DFT results

[RPBE] substitutional W on the Ir site at the Σ3 (112)[1-10] symmetric tilt grain boundary of CsCl-type IrAl, area per solute atom of 0.88 nm² (remark: not checked against measurements): Rice-Wang change in the work of separation per solute atom (negative if embrittling) (solute at its most stable site on either fracture surface) = 0.43 eV
[GGA-PBEsol] O at the Σ9 (221)[1-10] symmetric tilt grain boundary in fcc Cu, one solute atom per 0.77 nm² (remark: only its sign in r2SCAN was checked against measurements): Rice-Wang change in the work of separation per solute atom (negative if embrittling) (solute left where the cleavage finds it) = -0.98 eV
[RPBE] C at the Σ5 (310)[001] symmetric tilt grain boundary in bcc Mo, one solute atom per 0.78 nm² (remark: only its sign in r2SCAN was checked against measurements): Rice-Wang change in the work of separation per solute atom (negative if embrittling) (solute at its most stable site on either fracture surface) = -0.26 eV
[RPBE] S substituting for W at the coincidence interface of tetragonal WSi2(110) with Ta-terminated WC-type TaN(0001), one solute atom per 0.71 nm², matched at 4:9 surface cells, rotated by 0.2°, TaN strained by 3.1% and 2.3% (remark: the same calculation in r2SCAN missed its lab check; an idealized interface, with no sites tried inside the TaN; the conductor would break within itself first): Rice-Wang change in the work of separation per solute atom (negative if embrittling) (solute on the WSi2 fracture surface) = -3.15 eV
[RPBE] hcp-Ru STGB (10-11)[1-210] with Si solute, area per solute atom of 0.66 nm² (remark: only its sign in r2SCAN was checked against measurements): Rice-Wang change in the work of separation per solute atom (negative if embrittling) (solute at its most stable site on either fracture surface) = -0.53 eV
[r²SCAN] Cu segregated at the Σ3 (112)[1-10] symmetric tilt grain boundary in fcc Rh, area per solute atom of 0.71 nm² (remark: only its sign was checked against measurements): Rice-Wang change in the work of separation per solute atom (negative if embrittling) (solute at its most stable site on either fracture surface) = -0.45 eV, change in the work of separation per area (solute at its most stable site on either fracture surface) = -0.10 J/m²
[r²SCAN] Co segregated to the coincidence interface between Cu(001) and TiN(001), solute coverage 1 atom per 0.83 nm², 13:9 coincidence cell, 33.7° rotation, TiN strained 1.5% and 1.5% (remark: this method missed its lab check; an idealized interface, with no sites tried inside the TiN): Rice-Wang change in the work of separation per solute atom (negative if embrittling) (solute on the TiN fracture surface) = 2.43 eV, change in the work of separation per area (solute on the TiN fracture surface) = 0.47 J/m²
[GGA-PBEsol] Cu at the coincidence interface of Ir(111) with Ti-terminated TiN(111), one solute atom per 1.02 nm², matched at 16:13 surface cells, rotated by 13.9°, TiN strained by 0.8% and 0.8% (remark: the same calculation in r2SCAN missed its lab check; an idealized interface, with no sites tried inside the TiN; the conductor would break within itself first): Rice-Wang change in the work of separation per solute atom (negative if embrittling) (solute on the Ir fracture surface) = -0.23 eV
[r²SCAN] S substituting for Al at the Σ5 (310)[001] symmetric tilt grain boundary in CsCl-type RhAl, one solute atom per 0.84 nm² (remark: not checked against measurements): Rice-Wang change in the work of separation per solute atom (negative if embrittling) (solute at its most stable site on either fracture surface) = -2.10 eV, change in the work of separation per area (solute at its most stable site on either fracture surface) = -0.40 J/m², free-surface segregation energy from a substitutional site in bulk RhAl (negative if bound) (solute at its most stable site on either fracture surface) = -4.13 eV
[r²SCAN] substitutional B on Si sites at the Σ11 (113)[1-10] symmetric tilt grain boundary of fluorite-type CoSi2, area per solute atom of 0.94 nm² (remark: not checked against measurements; the fracture surfaces are metastable; the host has moments that may be an artifact): Rice-Wang change in the work of separation per solute atom (negative if embrittling) (solute left where the cleavage finds it) = 0.63 eV, change in the work of separation per area (solute left where the cleavage finds it) = 0.11 J/m², free-surface segregation energy from a substitutional site in bulk CoSi2 (negative if bound) (solute left where the cleavage finds it) = -0.62 eV
[RPBE] S on the Ni site at the (011) twin boundary in MnP-type NiSi, area per solute atom of 0.66 nm² (remark: not checked against measurements): Rice-Wang change in the work of separation per solute atom (negative if embrittling) (solute left where the cleavage finds it) = -1.73 eV
[r²SCAN] Mo at the Ru(0001)/TiN(111) coincidence interface with Ti-terminated TiN, solute coverage 1 atom per 1.01 nm², 16:13 coincidence cell, 13.9° rotation, TiN strained 0.3% and 0.3% (remark: this method missed its lab check; an idealized interface, with no sites tried inside the TiN; the conductor would break within itself first): Rice-Wang change in the work of separation per solute atom (negative if embrittling) (solute on the TiN fracture surface) = 2.25 eV, change in the work of separation per area (solute on the TiN fracture surface) = 0.36 J/m²
[RPBE] Si substituting for Al at the coincidence interface of RuAl(110) with Si-terminated 3C-SiC(111), solute coverage 1 atom per 1.64 nm², 13:20 coincidence cell, 16.1° rotation, SiC strained 0.8% and -1.3% (remark: the same calculation in r2SCAN missed its lab check; an idealized interface, with no sites tried inside the SiC; includes a transfer of charge that parted faces wouldn't have): Rice-Wang change in the work of separation per solute atom (negative if embrittling) (solute on the SiC fracture surface) = 2.38 eV
[r²SCAN] Al-substituting Co at the [001] symmetric tilt Σ5 (310) grain boundary in CsCl-type NiAl, area per solute atom of 0.78 nm² (remark: not checked against measurements; the host has moments that may be an artifact): Rice-Wang change in the work of separation per solute atom (negative if embrittling) (solute at its most stable site on either fracture surface) = 0.28 eV, change in the work of separation per area (solute at its most stable site on either fracture surface) = 0.06 J/m², free-surface segregation energy from a substitutional site in bulk NiAl (negative if bound) (solute at its most stable site on either fracture surface) = -0.07 eV
[RPBE+D4] O at the coincidence interface of Ru(0001) with two sheets of graphene, one solute atom per 0.82 nm², matched at 13:16 surface cells, rotated by 13.9°, graphene strained by -1% and -1% (remark: the same calculation in r2SCAN missed its lab check; an idealized interface, with no sites tried inside the graphene): Rice-Wang change in the work of separation per solute atom (negative if embrittling) (solute on the graphene fracture surface) = 2.94 eV
[GGA-PBEsol] Si substituting for Al at the Σ5 (210)[001] symmetric tilt grain boundary in L1_2-Al3Sc, area per solute atom of 1.12 nm² (remark: not checked against measurements): Rice-Wang change in the work of separation per solute atom (negative if embrittling) (solute left where the cleavage finds it) = 0.00 eV
[GGA-PBEsol] interstitial C at the metastable form of the coincidence interface of C54 TiSi2(001) with N-terminated TiN(111), 1 solute atom/1.38 nm², supercell matching 7:19 surface cells, rotation θ = 4.2°, ε(TiN) = -3.1%, -3.6%, with a < b < c (remark: the same calculation in r2SCAN missed its lab check; an idealized interface, with no sites tried inside the TiN; the clean interface may be only metastable; the fracture surfaces are metastable; the conductor would break within itself first): Rice-Wang change in the work of separation per solute atom (negative if embrittling) (solute on the TiSi2 fracture surface) = -0.31 eV
[r²SCAN] P at the Rh(111)/TiN(111) coincidence interface with N-terminated TiN, solute coverage 1 atom per 1.00 nm², 16:13 coincidence cell, 13.9° rotation, TiN strained -0.4% and -0.4% (remark: this method missed its lab check; an idealized interface, with no sites tried inside the TiN; the host has moments that may be an artifact): Rice-Wang change in the work of separation per solute atom (negative if embrittling) (solute on the TiN fracture surface) = -0.30 eV, change in the work of separation per area (solute on the TiN fracture surface) = -0.05 J/m²
[RPBE] Cl_Si substitutional defect at the (101) twin boundary in C54-type TiSi2, one solute per 0.80 nm² of boundary, lattice parameters ordered a < b < c (remark: not checked against measurements): Rice-Wang change in the work of separation per solute atom (negative if embrittling) (solute left where the cleavage finds it) = -3.40 eV
[r²SCAN] As incorporated on the Si sublattice where Si-terminated CoSi2(111) meets Ti(0001) in a coincidence lattice, Γ = 1/0.86 atoms/nm², 7:12 interface supercell, twisted by 10.9°, Ti lattice strained -2.2% and -2.2% (remark: this method missed its lab check; an idealized interface, with no sites tried inside the Ti; the partner has distorted; the fracture surfaces are metastable; the host has moments that may be an artifact; the interface was relaxed in a higher electronic state; the conductor would break within itself first): Rice-Wang change in the work of separation per solute atom (negative if embrittling) (solute on the Ti fracture surface) = -1.06 eV, change in the work of separation per area (solute on the Ti fracture surface) = -0.20 J/m²
[r²SCAN] S incorporated on the Si sublattice where Si-terminated CoSi2(111) meets Ru(0001) in a coincidence lattice, Γ = 1/0.86 atoms/nm², 7:13 interface supercell, twisted by 5.2°, Ru lattice strained 2% and 2% (remark: this method missed its lab check; an idealized interface, with no sites tried inside the Ru; the conductor would break within itself first): Rice-Wang change in the work of separation per solute atom (negative if embrittling) (solute on the CoSi2 fracture surface) = -1.47 eV, change in the work of separation per area (solute on the CoSi2 fracture surface) = -0.28 J/m²
[r²SCAN] Y substituting for Al at the (01-12) twin boundary in corundum Al2O3, charge state q = 0, one solute per 0.98 nm² of boundary (remark: not checked against measurements): Rice-Wang change in the work of separation per solute atom (negative if embrittling) (solute at its most stable site on either fracture surface) = -1.26 eV, change in the work of separation per area (solute at its most stable site on either fracture surface) = -0.21 J/m², free-surface segregation energy from a substitutional site in bulk Al2O3 (negative if bound) (solute at its most stable site on either fracture surface) = -2.51 eV
[r²SCAN] substitutional B on the Si sublattice at the Σ5 (310)/[001] STGB in fluorite NiSi2, area per solute atom of 0.92 nm² (remark: not checked against measurements; the fracture surfaces are metastable; the cut leaves faces that lie above the crystal's plain ones): Rice-Wang change in the work of separation per solute atom (negative if embrittling) (solute at its most stable site on either fracture surface) = 0.00 eV, change in the work of separation per area (solute at its most stable site on either fracture surface) = 0.00 J/m², free-surface segregation energy from a substitutional site in bulk NiSi2 (negative if bound) (solute at its most stable site on either fracture surface) = -0.98 eV
[GGA-PBEsol] Ti at the coincidence interface of Ru(0001) with Ti(0001), Γ = 1/1.01 atoms/nm², 16:13 interface supercell, twisted by 13.9°, Ti lattice strained 2.2% and 2.2% (remark: the same calculation in r2SCAN missed its lab check; an idealized interface, with no sites tried inside the Ti; the conductor would break within itself first): Rice-Wang change in the work of separation per solute atom (negative if embrittling) (solute on the Ti fracture surface) = 2.13 eV